First-principles data

Compound  Space group  Case  Method  Remark  Result
SnPb5S4Se2  P-3m1  -  PBEsol  -  lowest zone-center optical phonon frequency (negative if imaginary) 24.95 cm-1
Cd2SnGeAs4  I-4  (100) surface, 6.0 Å film  PBEsol  -  IP 4.71 eV
Ti2Nb5Mo  I4/mmm  (100) surface, 11.4 Å film  rev-vdW-DF2  -  work function φ 4.85 eV
ReMoS2Te2  Cm  -  rVV10  -  formation energy from the elements -0.35 eV per atom
Al3RuTi2  P63/mmc  neutral H interstitial, relative to the pure elements, supercell of 36 atoms  optPBE-vdW  doubtful: it includes the strain energy of another functional's geometry  E_form -0.02 eV
Cu3Au  P63/mmc  substitutional Mn impurity at the Cu site, 1/18 substitution  r2SCAN+rVV10  doubtful: it includes the strain energy of another functional's geometry  energy of substitution -0.31 eV
NbGaSr2O6  I4/m  (1 0 0) surface, 11.1 Å thick film  PBEsol  -  surface energy γ 1.24 J m-2
CaV2Ga4  I4/mmm  (101) surface, 12.1 Å film  r²SCAN  -  average nearest-neighbor distance 2.563 Å; film thickness measured between the outermost atomic centers 10.65 Å; closest atom–atom distance 2.187 Å